DFT results

When a tin dopant on a hafnium site paired with a silicon dopant on a hafnium site in monoclinic HfO2 (charge +1, spin 1/2, about C1 symmetry, nucleus: Hf with 7 O at 2.02 to 2.31 Å, 2.14 Å from the atom with the most spin) is calculated with PBEsol on HSE06 geometries, the local spin population from Voronoi analysis is -0.004 electrons. We ran PBEsol on HSE06 geometries on a vanadium dopant on a silicon site paired with a fluorine dopant on a carbon site in 4H-SiC (4H polytype, charge +2, spin 1, on the hexagonal site of C and the quasi-cubic site of Si, about C1 symmetry, nucleus: V with 3 C at 1.99 to 2.03 Å and 1 F at 2.06 Å, part of the defect and with the most spin) and found that its local spin population from Voronoi analysis is 1.751 electrons. We ran r²SCAN on HSE06 geometries on sodium in an interstitial position paired with substitutional gold in diamond cubic Si (Fd-3m, No. 227) (charge -1, spin 1/2, about C1 symmetry, nucleus: Si with 4 Si at 2.35 to 2.36 Å, 3.83 Å from the atom with the most spin) and found that its local spin population from Voronoi analysis is 0.028 electrons. We ran DFT-HSE06 on F on O's site next to N on O's site in cubic Y2O3 (Ia-3) (charge -1, spin 1/2, about C1 symmetry, nucleus: Y with 6 O at 2.24 to 2.38 Å, 3.82 Å from the atom with the most spin) (remark: this charge is never the stable one) and found that its local spin population from Voronoi analysis is 0.141 electrons, its s-orbital spin population in the atom's PAW sphere is 0.006 electrons, its Np↑ − Np↓ in the atom's PAW sphere is 0.021 electrons, its d contribution to the site's PAW-sphere spin magnetisation is 0.063 electrons and its f-orbital spin population in the atom's PAW sphere is 0.004 electrons. We ran DFT-HSE06 on a missing oxygen atom paired with a niobium dopant on a zirconium site in baddeleyite (ZrO2) (charge 0, spin 1/2, on the O site with 4 Zr at a mean 2.21 Å, about C1 symmetry, nucleus: Zr with 7 O at 2.05 to 2.28 Å, 3.41 Å from the atom with the most spin) and found that its local spin population from Voronoi analysis is 0.007 electrons, its s-orbital spin population in the atom's PAW sphere is 0.001 electrons and its d contribution to the site's PAW-sphere spin magnetisation is 0.005 electrons. We ran PBEsol on HSE06 geometries on a sulfur dopant on a silicon site in zinc-blende SiGe (an ordered alloy, charge +1, spin 1/2, about Td symmetry, nucleus: Si with 4 Ge at 2.39 to 2.41 Å, 2.39 Å from the atom with the most spin, mean of 12 alike) and found that its local spin population from Voronoi analysis is 0.011 electrons. When a zirconium dopant on a gallium site in zinc-blende GaP (F-43m, No. 216) (charge -1, spin 1, about Td symmetry, nucleus: P with 3 Ga at 2.33 to 2.34 Å and 1 Zr at 2.51 Å, 2.51 Å from the atom with the most spin, mean of 4 alike) is calculated with DD-PBE0 on HSE06 geometries (remark: a mean over unlike nuclei or directions), the local spin population from Voronoi analysis is 0.066 electrons. We ran PBEsol on HSE06 geometries on a zirconium dopant on a silicon site paired with a carbon dopant on an oxygen site in quartz (SiO2) (P3221, No. 154) (charge +1, spin 1/2, about C1 symmetry, nucleus: Si with 3 O at 1.60 to 1.72 Å and 1 C at 1.82 Å, 1.82 Å from the atom with the most spin) (remark: a lower, rearranged state exists) and found that its local spin population from Voronoi analysis is 0.039 electrons. We ran DD-PBE0 on HSE06 geometries on a nitrogen dopant on an oxygen site paired with a nitrogen dopant on an oxygen site in tetragonal rutile SnO2 (charge 0, spin 1, about C2h symmetry, nucleus: Sn with 5 O at 2.04 to 2.08 Å and 1 N at 2.11 Å, 2.11 Å from the atom with the most spin, mean of 4 alike) and found that its local spin population from Voronoi analysis is -0.005 electrons. When Al on Zr's site next to F on O's site in HfZrO4 (Pc) (polar orthorhombic phase, Hf and Zr in alternate (001) planes, charge -1, spin 1/2, on the O site with 1 Hf and 2 Zr at a mean 2.11 Å, about C1 symmetry, nucleus: Hf with 7 O at 2.05 to 2.28 Å, 3.29 Å from the atom with the most spin) is calculated with r²SCAN on HSE06 geometries, the local spin population from Voronoi analysis is 0.113 electrons. When Cu on Zn's site next to Sn on Zn's site in wurtzite ZnO (P63mc) (charge +2, spin 1/2, about C1 symmetry, nucleus: Sn with 4 O at 1.95 to 1.96 Å, part of the defect, 3.49 Å from the atom with the most spin) is calculated with PBEsol on HSE06 geometries, the local spin population from Voronoi analysis is -0.001 electrons. We ran r²SCAN on HSE06 geometries on Si on Al's site next to interstitial H in θ-Al2O3 (C2/m) (charge +1, spin 1/2, on the Al site with 4 O at a mean 1.77 Å, about C1 symmetry, nucleus: O with 1 H at 1.41 Å and 3 Al at 1.80 to 1.94 Å, 1.41 Å from the atom with the most spin) (remark: this charge is never the stable one) and found that its local spin population from Voronoi analysis is 0.201 electrons. When a phosphorus-on-indium antisite defect paired with a phosphorus-on-indium antisite defect in zinc-blende InP (F-43m, No. 216) (charge -1, spin 1/2, about C1 symmetry, nucleus: In with 4 P at 2.55 to 2.58 Å, 4.41 Å from the atom with the most spin) is calculated with r²SCAN on HSE06 geometries (remark: this charge is never the stable one), the local spin population from Voronoi analysis is 0.025 electrons. When a missing oxygen atom paired with a boron dopant on a silicon site in HfSiO4 (I41/amd, No. 141) (charge 0, spin 1/2, about Cs symmetry, nucleus: Hf with 8 O at 2.12 to 2.29 Å, 6.58 Å from the atom with the most spin) is calculated with PBEsol on HSE06 geometries, the local spin population from Voronoi analysis is 0.005 electrons. We ran r²SCAN on HSE06 geometries on substitutional carbon paired with substitutional bismuth in diamond-cubic Ge (Fd-3m, No. 227) (at the measured lattice, charge 0, spin 1/2, about C3v symmetry, nucleus: Bi with 1 C at 2.56 Å and 3 Ge at 2.71 to 2.72 Å, part of the defect, 2.56 Å from the atom with the most spin) and found that its local spin population from Voronoi analysis is 0.048 electrons.